Simulation summary

formula & space group & system & method & net spin on all the Al atoms [electrons] & net spin on all the C atoms [electrons] & net spin on all the O atoms [electrons] \\
\hline
alpha-aluminum oxide & R-3c, No. 167 & aluminum-site carbon, q = +3, S = 1, approximate C1 symmetry & PBEsol on HSE06 geometries & -0.02 & 0.00 & 2.02 \\